First-principles data

HSE06+D3(BJ) predicts that Hf3TaSe8 (R-3m) has a density of states within about 0.4 eV of the Fermi energy of 0.213 states/eV per atom.